* (Sb, Li) co-doped anatase TiO2 (3 Sb_Ti + 1 Li_Ti in 16 f.u.), stress-free C2 structure, lowest-energy arrangement identified, parent anatase axes, a ≤ b: PBEsol on r2SCAN+rVV10 geometries (remark: not checked against measurements) average titanium Born charge along a 5.81 e, avg. Ti Born effective charge (BEC, bb component) 5.81 e, mean Born effective charge Z*cc of Ti 5.35 e, average antimony Born charge along a 5.98 e, avg. Sb Born effective charge (BEC, bb component) 5.98 e, mean Born effective charge Z*cc of Sb 4.99 e
* BaTiO3-based perovskite alloy with 1 La on the Ba sublattice and 1 Sc on the Ti sublattice per 8 formula units, single SQS, zero stress, space group R3m, pseudocubic axes a ≤ b ≤ c: PBEsol on r2SCAN+rVV10 geometries (remark: not checked against measurements) average titanium Born charge along a 6.11 e, avg. Ti Born effective charge (BEC, bb component) 6.11 e, mean Born effective charge Z*cc of Ti 6.11 e, average scandium Born charge along a 5.00 e, avg. Sc Born effective charge (BEC, bb component) 5.00 e, mean Born effective charge Z*cc of Sc 5.00 e
* rutile-structured TiO2 with Ti-site co-substitution of 1 Bi and 1 Ta per 16-f.u. supercell, lowest-energy config. found, stress = 0, SG P1, ideal rutile axes, a ≤ b: PBEsol on r2SCAN+rVV10 geometries (remark: not checked against measurements; the rutile cell can't hold a distortion that may lower it) average titanium Born charge along a 6.17 e, avg. Ti Born effective charge (BEC, bb component) 6.18 e, mean Born effective charge Z*cc of Ti 7.35 e, average bismuth Born charge along a 4.91 e, avg. Bi Born effective charge (BEC, bb component) 4.90 e, mean Born effective charge Z*cc of Bi 6.21 e
* BaTiO3-based perovskite alloy with 1 La on the Ba sublattice and 1 Al on the Ti sublattice per 8 formula units, single SQS, zero stress, space group R3m, pseudocubic axes a ≤ b ≤ c: PBEsol on r2SCAN+rVV10 geometries (remark: not checked against measurements) average titanium Born charge along a 6.43 e, avg. Ti Born effective charge (BEC, bb component) 6.43 e, mean Born effective charge Z*cc of Ti 6.43 e, average aluminum Born charge along a 4.04 e, avg. Al Born effective charge (BEC, bb component) 4.04 e, mean Born effective charge Z*cc of Al 4.04 e